Calculated properties

TASK run on Pt2S3Se3V [Cm, No. 8], ultrathin sheet, 2-layer slab (remark: doubtful) finished: ionisation energy = 5.10 eV
rev-vdW-DF2 run on Cu2Pt3 [P4/m, No. 83], (110) face, 8.6 Å thick layer finished: mean density of states in a window of roughly ±0.2 eV centred on EF = 1.019 states/eV per atom
revTPSS run on AsRuSe [P2_1/c, No. 14], (001) face, 8.5 Å thick layer (remark: doubtful: it includes the strain energy of another functional's geometry) finished: surface energy γ = 0.96 J/m2
PBEsol run on HgZn2S3 [R3], neutral Hg vacancy (site 2 of 2), 24-atom cell finished: theoretical largest gap near EF = 1.189 eV, theoretical ε(lowest unoccupied) − ε(highest occupied) = 0.000 eV
HSE06 run on Sr3Pd2Sn3 [C2/m], (010) surface, 4.7 Å film finished: work function Φ = 3.03 eV
PBEsol run on Br6NaRb2Rh, film, in (10-10) orientation,, thickness: approx. 13 Å, indexing: ordered cell, substitution: Tl for outermost Rb finished: theoretical band gap Eg = 1.45 eV
MS-PBEl run on CGeSi6 [R3m, No. 160], (11-20) face, 3.7 Å thick layer finished: theoretical minimum vertical band gap = 1.009 eV
r2SCAN run on C5Hf4Zr [I4/mmm, No. 139], neutral point defect Hf_i, 50-atom cell, μi = μi(pure element) finished: ΔEf = 9.95 eV